Calculated properties

rVV10 run on trigonal Mn2AlPd9 (P-3m1, trigonal) (remark: doubtful: it includes the strain energy of another functional's geometry) finished: energy of mixing from MnPd3 and AlPd3 in the Pm-3m structure = -2.816 meV/atom